Crystal & Space group & Case & lab value & Method & Result \\
\hline
TaW & Imma & - & - & r²SCAN & modulus of rigidity 92 GPa; Young modulus 245 GPa \\
O6ScY3 & Ia-3 & temperature: 300, mass of: Sc, mass: 88.9 & - & Boltzmann equation in the hybrid HSE06, with Sc's mass set to 88.9 & orientationally averaged κph at room temperature from the BTE with HSE06 force constants and an artificial mass for one element 8.35 W/m·K; lattice thermal conductivity along the most conductive direction at room temperature from the Boltzmann transport equation (HSE06, atomic mass of one element changed) 8.35 W/m·K; phonon thermal conductivity κph in the lowest-κ direction at room temperature, from the Boltzmann equation with the HSE06 hybrid functional and a modified mass for one element 8.35 W/m·K; phonon thermal conductivity anisotropy (highest/lowest direction) at room temperature from the Boltzmann equation in HSE06, with mass substitution on one element 1.00; average κL without isotope scattering at room temperature (HSE06 BTE, one element's mass modified) 8.36 W/m·K; phonon ⟨Γ/ω⟩ at room temperature (HSE06, BTE, modified mass for one element) 1.90 % \\
C3ClGe & P-3m1 & - & - & r²SCAN & net magnetic moment μ 0.00 μB/atom \\
tribarium diantimonide(001) & Fddd & - & - & r²SCAN & γ_surf 0.32 J/m^2 \\
Al2As10Au3GaLi10Zn4 & C222 & - & - & HSE & cell volume per atom 17.7 Å³ per atom \\
La3Nb3O14Sr2 & P21 & - & - & Meep, on r2SCAN with the gap of HSE06 & extinction ratio of the wire grid at 193 nm 49.2 dB; transmittance of the wire-grid polariser at a wavelength of 193 nm 28 % \\
Tl2Pb2ZrTe5 & P41 & - & - & r2SCAN+rVV10 & mass density 7.71 g cm⁻³; signed distance to the hull of all other phases (positive above) 25 meV per atom; cohesive energy 3.55 eV per atom \\
silicon diselenide & I-42d & - & SiSe2 (phase not stated): band gap = 2.4 eV & HSE & calculated energy band gap 3.44 eV \\
Be2S4Si & P-42m & temperature: 300 & - & Boltzmann equation in PET-MAD, on a structure that the potential relaxed and DFT didn't & wave-like tunneling fraction of κL at room temperature from the Boltzmann transport equation with a machine learning potential 1.49 %; Γ_4ph/Γ_total of heat-carrying modes (300 K, BTE, ML potential) 5.4 %; cutoff MFP giving half of the total lattice thermal conductivity at room temperature by the BTE with a machine-learned force field 72.9 nm; lattice thermal conductivity along the a axis at room temperature from the Boltzmann transport equation with a machine learning interatomic potential 16.95 W/m·K; lattice thermal conductivity along the b axis at room temperature from the Boltzmann transport equation with a machine-learning potential 16.95 W/m·K; phonon thermal conductivity along the c axis at room temperature from the BTE with an ML potential 16.77 W/m·K \\
Re4Al3 & I4/mmm & - & - & r²SCAN & E_f -0.11 eV per atom \\
GePtSe(010) & Pca21 & - & - & r2SCAN+rVV10 & γ_surf 0.90 J/m^2 \\
TiNb6V4O14 & C2/c & - & - & r2SCAN+U & net magnetic moment μ 0.00 μB/atom \\
ordered Cd0.25Zn0.75Te & P-43m & - & - & r²SCAN & calculated energy band gap 1.53 eV \\
Pr3SrTe4 & Pm-3m & - & - & r²SCAN & mass density 6.27 g cm⁻³; signed distance to the hull of all other phases (positive above) 26 meV per atom; electronic density of states at the Fermi level N(EF) 0.50 per eV per atom \\
AgBiTe3 & R-3m & - & - & r2SCAN+D4 & calculated energy band gap 0.00 eV \\
HgZn3Sb8 & P21 & - & - & r2SCAN+rVV10 & cell volume per atom 31.7 Å³ per atom \\
K7Sr2Te3 & P-3m1 & spin-orbit: if heavy & - & the Boltzmann equation for a metal (on r2SCAN's electron-phonon coupling, with PBEsol's spin-orbit correction) & phonon-limited electrical resistivity at room temperature (r2SCAN, including any spin-orbit correction) 13.93 μΩ·cm; intrinsic (phonon-limited) resistivity along the easy transport direction at room temperature 9.31 μΩ·cm; ratio of the largest to the smallest principal resistivity 189.33; r2SCAN electron mean free path at room temperature, including any spin-orbit correction 30.6 nm; Drude momentum relaxation time of electrons at room temperature in r2SCAN, with any spin-orbit coupling correction included 55.0 fs; line resistivity at 8 nm linewidth and 300 K (square cross-section, r2SCAN with any spin-orbit coupling correction) 33.0 μΩ·cm \\
CSiTc2Th(130) & Cmcm & - & - & r²SCAN & vacuum work function 4.22 eV \\
BeCo4Ga2Ti & P4/mmm & - & - & r²SCAN & mass density 7.95 g cm⁻³; signed distance to the hull of all other phases (positive above) 29 meV per atom; cohesive energy 4.45 eV per atom; electronic density of states at the Fermi level N(EF) 0.19 per eV per atom \\
AuTaO3 & R3c & - & - & r2SCAN+rVV10 & calculated energy band gap 1.12 eV \\
carbon dioxide & R-3m & - & - & HSE & calculated min. direct gap 9.43 eV \\
ScSe2Te2Y & P21/c & temperature: 600, bands: hse06, carriers: electrons, doping: 19 & - & AMSET without the carriers' screening of phonons (r2SCAN's bands fitted to HSE06's, with spin-orbit coupling) & Seebeck coefficient calculated with AMSET at 600 K and an electron concentration of 10¹⁹ cm⁻³ -412 μV/K; maximum n-type power factor at 600 K (AMSET) 40.2 μW/(cm K²); (S²σ)_max along the best-performing axis (n-type, T = 600 K, AMSET) 119.5 μW/(cm K²); n-type power factor anisotropy at 600 K (AMSET, best-axis peak over worst-axis value at the same doping) 1000; peak n-type ZT at 600 K with an assumed lattice thermal conductivity 1.32 \\
Ag3S4Sb & Pmn21 & - & - & HSE & E_f -0.20 eV per atom \\
PtTiO4 & Cmmm & temperature: 300, mass of: Pt, mass: 47.9 & - & Boltzmann equation in r2SCAN+U, with Pt's mass set to 47.9 & average lattice thermal conductivity at room temperature (BTE, r2SCAN+U) with the atomic mass of one element changed 27.18 W/m·K; largest principal value of the r2SCAN+U BTE lattice thermal conductivity tensor at room temperature after mass substitution on one element 43.50 W/m·K; κ_lat along the lowest-conductivity axis (T = 300 K, BTE, r²SCAN+U, mass of one atomic species changed) 18.41 W/m·K; lattice thermal conductivity anisotropy ratio κ_max/κ_min at room temperature (BTE, r2SCAN+U, one element's mass changed) 2.36; isotopically pure κ_lat at room temperature (orientational average, phonon BTE, r²SCAN+U, mass substitution on one element) 27.48 W/m·K; mean relative phonon linewidth at room temperature (BTE, r2SCAN+U, one element's mass changed) 1.61 % \\